First-principles data

compound; symmetry; functional; reflectance at 450 nm [%]; reflectance at 550 nm [%]; reflectance at 633 nm [%]; reflectance at 650 nm [%]
Hf8C2O; C2/m; r²SCAN; 45; 45; 46; 46